Computed values

We ran RPBE + dilute-defect thermodynamics on Ru₂Al₃ (space group I4/mmm) (off-stoichiometric, +0.2 at.% Al) (remark: the same calculation in r2SCAN missed its lab check on diffusion in compounds; uses lower magnetic states in which it wasn't relaxed) and found that its total effective activation energy Qc for diffusion parallel to the c axis by the Al antisite/vacancy defect pair at 300 °C, sum of formation and migration terms is 3.36 eV.

We ran PBEsol + dilute-defect thermodynamics on HfAl (space group Cmcm) (off-stoichiometric, +0.2 at.% Hf) (remark: the same calculation in r2SCAN missed its lab check on diffusion in compounds; a lower path may exist) and found that its total effective activation energy Qc for diffusion parallel to the c axis by the Al antisite/vacancy defect pair at 300 °C, sum of formation and migration terms is 7.31 eV and its Q2V,eff (∥ c, 300 °C), E_f,2V + Em,2V is 5.37 eV.

When Ni₅Al₃ (space group Cmmm) (off-stoichiometric with 0.2 at% extra Ni, axes chosen so that a < b) is calculated with PBEsol + dilute-defect thermodynamics (remark: the same calculation in r2SCAN missed its lab check on diffusion in compounds; a lower path may exist), the total effective activation energy Qb for diffusion parallel to the b axis by the Al antisite/vacancy defect pair at 300 °C, sum of formation and migration terms is 4.25 eV, the Q_eff for b-axis diffusion via divacancies at 300 °C, E_f + Em is 3.80 eV and the Ea^eff (Al_i, b axis, 300 °C), formation + migration is 5.74 eV.

When Al3Ni (space group Pnma) (0.2 at.% excess Ni) is calculated with RPBE + dilute-defect thermodynamics (remark: the same calculation in r2SCAN missed its lab check on diffusion in compounds; a lower path may exist), the total effective activation energy Qb for diffusion parallel to the b axis by the Al antisite/vacancy defect pair at 300 °C, sum of formation and migration terms is 6.09 eV and the total effective activation energy Qb for diffusion parallel to the b axis by the Ni antisite/vacancy defect pair at 300 °C, sum of formation and migration terms is 1.93 eV.